compound & system & functional & remark & result \\
\hline
amorphous phase of InGaZnO4 (3 K/ps quench) & Ga atom (bonded to 5 O; to 6 O without the defect; 2.21 Å from the defect) at an O vacancy holding one H (charge +1; as H on metal; the missing O was bonded to 2 In, 1 Ga and 1 Zn; nearest metals In at 2.1 Å, Zn at 2.2 Å, Ga at 2.2 Å, In at 2.8 Å and Ga at 3.3 Å) & DFT-r2SCAN & such values missed their lab check; a learned potential made the glass; includes a lasting rearrangement of the glass & C_Q (e²qQ/h) of ⁷¹Ga -13.6 MHz; electric field gradient asymmetry parameter 0.81 \\
amorphous In-Ga mixed oxide with a molar In-to-Ga ratio of 1:5 & Ga atom (bonded to 4 O; 3.86 Å from the defect) at an O vacancy (charge 0; the missing O was bonded to 3 Ga; nearest metals Ga at 1.5 Å, Ga at 1.6 Å, Ga at 2.2 Å, Ga at 3.5 Å and Ga at 3.9 Å) & DFT-r2SCAN & such values missed their lab check; a learned potential made the glass & C_Q (e²qQ/h) of ⁷¹Ga -11.0 MHz; electric field gradient asymmetry parameter 0.53 \\
amorphous indium gallium zinc oxide with an atomic ratio of In:Ga:Zn = 2:2:1 & Ga atom (bonded to 4 O; 2.61 Å from the defect) at interstitial H (charge +1; as a hydroxyl; nearest metals In at 2.3 Å, Ga at 2.6 Å, In at 2.6 Å, In at 2.7 Å and Ga at 2.9 Å) & LAK on r2SCAN geometries & such values missed their lab check; a learned potential made the glass & C_Q (e²qQ/h) of ⁷¹Ga 11.9 MHz \\
amorphous In-Ga-Zn oxide (In:Ga:Zn = 2:1:2) & Ga atom (bonded to 4 O; 2.34 Å from the defect) at interstitial H (charge +1; as a hydroxyl; nearest metals Ga at 2.3 Å, Zn at 2.5 Å, In at 2.5 Å, Ga at 2.6 Å and Zn at 2.9 Å) & DFT-r2SCAN & such values missed their lab check; a learned potential made the glass & C_Q (e²qQ/h) of ⁷¹Ga -10.4 MHz; electric field gradient asymmetry parameter 0.50 \\
amorphous indium gallium zinc oxide with an atomic ratio of In:Ga:Zn = 2:1:1 & Ga atom (neighbours O at 1.82, 1.83, 1.85 and 1.98 Å; nearest metal In at 3.09 Å; 2.33 Å from the defect) at interstitial H (charge +1; as a hydroxyl; nearest metals Ga at 2.3 Å, Zn at 2.5 Å, In at 2.7 Å, Ga at 2.7 Å and Zn at 2.8 Å) & LAK on r2SCAN geometries & such values missed their lab check; a learned potential made the glass & C_Q (e²qQ/h) of ⁷¹Ga 25.6 MHz; electric field gradient asymmetry parameter 0.23 \\
amorphous In-Ga mixed oxide with a molar In-to-Ga ratio of 2:1 & Ga atom (bonded to 5 O; 2.93 Å from the defect) at interstitial H (charge +1; as a hydroxyl; nearest metals In at 2.4 Å, In at 2.6 Å, In at 2.7 Å, In at 2.7 Å and Ga at 2.9 Å) & DFT-r2SCAN & such values missed their lab check; a learned potential made the glass & C_Q (e²qQ/h) of ⁷¹Ga 12.1 MHz; electric field gradient asymmetry parameter 0.56 \\
amorphous indium gallium zinc oxide with an atomic ratio of In:Ga:Zn = 2:3:1 & Ga atom (bonded to 4 O at 1.84 to 1.85 Å), undefected host, quenched structure no. 2 & r2SCAN with semicore states & such values missed their lab check; a learned potential made the glass & C_Q (e²qQ/h) of ⁷¹Ga 12.2 MHz \\
amorphous indium gallium zinc oxide with an atomic ratio of In:Ga:Zn = 1:1:2 & Ga atom (bonded to 4 O; 3.17 Å from the defect) at an O vacancy holding one H (charge -1; as H on metal; the missing O was bonded to 2 Ga and 1 Zn; nearest metals In at 1.8 Å, Zn at 2.1 Å, Ga at 2.7 Å, In at 3.0 Å and Ga at 3.1 Å) & DFT-r2SCAN & such values missed their lab check; a learned potential made the glass; it may ionize in a larger cell; metals trap two of the electrons, and in HSE06 such forms are almost never as stable as charge +1 & C_Q (e²qQ/h) of ⁷¹Ga -12.2 MHz; electric field gradient asymmetry parameter 0.25 \\